First-principles data

According to r2SCAN+rVV10 with HSE06 band edges, the antimonene monolayer/Sn(101) interface (remark: this method failed a lab check: a barrier's change between two contacts, against spectra) has an electron barrier height of 0.728 eV and a hole barrier height of 0.741 eV.

At the r2SCAN with HSE06 band edges level, Hf on a BeTe(110) substrate (remark: this method failed a lab check: a barrier's change between two contacts on one III–V crystal; this method failed a lab check: a barrier's change between two nitrides or other such compounds on Si or Ge) shows an electron barrier height of 1.43 eV and a hole barrier height of 0.983 eV.

At the r2SCAN+rVV10 level, a tetragonal AgGaS2(101)/cubic Ge(110) junction shows an ideal work of separation (W_sep) of 1.07 J/m^2, a shortest interatomic distance across the interface of 2.32 angstrom and an interface dipole of 0.282 eV.

At the HSE06 with r2SCAN's spin-orbit shift level, Mo0.25W0.75Se2 on MoSeTe shows a calculated bandgap of MoSeTe of 1.59 eV and a calculated bandgap of Mo0.25W0.75Se2 of 1.74 eV.

At the r2SCAN+rVV10 with HSE06 band edges level, R-3m NaScO2(0001) on P63/mmc MoTe2(0001) shows a valence band offset (NaScO2 relative to MoTe2) of 0.258 eV and a conduction band offset (NaScO2 relative to MoTe2) of 4.84 eV.

At the r2SCAN+rVV10 level, a CsCl-type YbIn(100)/monoclinic TaTe2(20-1) junction shows an ideal work of separation (W_sep) of 1.57 J/m^2, a shortest interatomic distance across the interface of 2.96 angstrom and a junction contact potential of -2.02 eV.

According to r2SCAN+rVV10 with HSE06 band edges, a film of Bi(0001) on rock salt-type BaO(110) has an electron barrier height of 0.888 eV.

At the r2SCAN+rVV10 level, a body-centered tetragonal In(110)/cubic FeRh(100) junction shows an ideal work of separation (W_sep) of 3.41 J/m^2, a shortest interatomic distance across the interface of 2.68 angstrom and a junction contact potential of -0.268 eV.

At the DFT-r2SCAN level, the (131) surface of LaPtGe2 (Cmcm) shows an E_surf of 1.0 J/m^2.

According to r2SCAN+rVV10 with HSE06 band edges, P42/mnm MnO2(110) on F-43m InP(100), fit 2 has a valence band offset (MnO2 relative to InP) of -0.700 eV and a conduction band offset (MnO2 relative to InP) of -0.307 eV.

According to DFT-r2SCAN, half-Heusler VFeSb has a bulk modulus K of 66 GPa.

According to r2SCAN+rVV10, Pm-3m PdCu3(110) on R-3m NaInS2(10-14) (remark: this method failed a lab check: work of separation) has an ideal work of separation (W_sep) of 1.54 J/m^2.

According to r2SCAN+rVV10, a L12 HfIr3(110)/cubic ScPtSb(110) junction has a shortest interatomic distance across the interface of 2.54 angstrom and an interface dipole of 0.516 eV.

According to r2SCAN+rVV10 with HSE06 band edges, monoclinic PbTi3O7(101) grown on rhombohedral RbHoS2(11-20) (remark: 4f levels left out) has a valence band offset (PbTi3O7 relative to RbHoS2) of -1.16 eV and a conduction band offset (PbTi3O7 relative to RbHoS2) of -1.02 eV.

According to r2SCAN+rVV10, C2/m NbSb2(001) on I-42d CdSnP2(110) has a shortest interatomic distance across the interface of 2.42 angstrom and an interface dipole of -1.30 eV.

According to r2SCAN+rVV10 with HSE06 band edges, P63/mmc C(0001) on Fm-3m BaS(100) (remark: this method failed a lab check: a barrier's change between two metals on one substrate) has an electron barrier height of 2.52 eV and a hole barrier height of 0.548 eV.

At the r2SCAN+rVV10 level, a tetragonal Ta2Se(001)/α-W(100) junction, lattice match 3 shows an ideal work of separation (W_sep) of 1.95 J/m^2, a shortest interatomic distance across the interface of 2.44 angstrom and a junction contact potential of -0.706 eV.

At the r2SCAN+rVV10 level, R-3m YOF(0001) on R-3m Sr2NBr(0001) shows an ideal work of separation (W_sep) of 0.248 J/m^2, a shortest interatomic distance across the interface of 3.16 angstrom and an interface dipole of 0.163 eV.

At the r2SCAN+rVV10 level, a rhombohedral PdCoO2(0001)/hexagonal WN(0001) junction shows an ideal work of separation (W_sep) of 6.94 J/m^2, a shortest interatomic distance across the interface of 2.66 angstrom and a junction contact potential of -0.846 eV.

According to HSE06 + spin-orbit coupling, InGaP (50% In)/InAlP (25% In), (001) orientation, at the in-plane lattice constant of GaAs has a conduction band offset (In0.25Al0.75P relative to In0.5Ga0.5P) of -0.227 eV, a valence band offset (In0.5Ga0.5P relative to In0.25Al0.75P) of 0.336 eV, a calculated bandgap of In0.5Ga0.5P of 1.94 eV and a calculated bandgap of In0.25Al0.75P of 2.05 eV.

According to r2SCAN+rVV10 with HSE06 band edges, Fm-3m Cs2TeCl6(110) on R-3m CdCN2(01-12) has a valence band offset (Cs2TeCl6 relative to CdCN2) of -1.51 eV and a conduction band offset (Cs2TeCl6 relative to CdCN2) of -1.91 eV.

According to r2SCAN+rVV10, Fm-3m Co2MnGe(110) on Fm-3m Ac(110), fit 2 has an ideal work of separation (W_sep) of 2.13 J/m^2, a shortest interatomic distance across the interface of 2.56 angstrom and a junction contact potential of 1.89 eV.

According to r2SCAN+rVV10 with HSE06 band edges, cubic ZrRh3(110) on a cubic Rb2O(110) substrate, lattice match 2 (remark: this method failed a lab check: a barrier's change between two metals on one substrate) has an electron barrier height of 0.552 eV and a hole barrier height of 2.19 eV.

At the r2SCAN+rVV10 with HSE06 band edges level, P21/c LaTaO4(001) on P4/nmm BiOF(001) shows a valence band offset (LaTaO4 relative to BiOF) of 0.516 eV and a conduction band offset (LaTaO4 relative to BiOF) of 1.31 eV.